Calculated properties

Crystal	System	Method	Height of its centre of mass above the sheet's mid-plane [Å]	Lateral distance of its centre of mass from the defect's centre [Å]	Angle between the line from the molecule's N to its O and the normal that points away from the sheet [degrees]	Bader charge of the molecule [e]	Shortest distance from the molecule's N to the sheet's H [Å]	Shortest distance from the molecule's N to the sheet's N [Å]
one NO molecule on free-standing monolayer h-BN with a ten-atom, two-ring pore whose 8 edge atoms are each terminated by one H	the relaxed defect's two sides differ, and one is called the upper, in its physisorption well on the way out below	r²SCAN+rVV10	-1.99	0.06	24	-0.01	2.48	3.26